Calculated properties

crystal & space group & system & method & result \\
\hline
Al$_2$SSe$_2$ & Imm2, No. 44 & V$_{S}^{0}$ center, 45-atom supercell & CAM-B3LYP & calculated widest gap near the Fermi level 6.225 eV; calculated gap between filled and empty levels 6.225 eV \\
UPS & P4/nmm, No. 129 & Br$_{S}$ center, with 12.5% bromine & PBEsol & lattice constant a 3.748 Å; lattice constant c 7.779 Å; mean distance from the doped site to its 5 nearest neighbours 2.873 Å; change in volume per atom 2.201 % \\